Calculated properties

tetragonal Ni₄AgCuSnSb (I4̄m2) was studied in DFT (LDA) (remark: doubtful: the cell and its end members may not have kept one structure), where its energy of mixing ΔE_mix (reference states: Ni₄AgCuSn₂ and Ni₄AgCuSb₂, both in space group P4/mmm) equals -6.632 meV per atom.